First-principles data

## isolated Cr adatom on Ru(0001) at an A step (square microfacet)
r²SCAN+rVV10 results
remark: this method missed its lab check on barriers; the program warned about an electronic state; functionals disagree on its spin; the slab's magnetism may be an artefact
barrier for descending the step by a hop, from its upper edge: 0.459 eV
Ehrlich-Schwoebel barrier by a hop (descent saddle less terrace saddle): 0.473 eV

## a single Sb adatom at a B step (with a triangular microfacet) of Hf(0001)
RPBE results
remark: the same calculation in r2SCAN+rVV10 missed its lab check on barriers; the program warned about an electronic state
barrier for descending the step by a hop, from its upper edge: 0.598 eV
Ehrlich-Schwoebel barrier by a hop (descent saddle less terrace saddle): 0.548 eV
barrier for descending the step by exchange, from its upper edge: 0.167 eV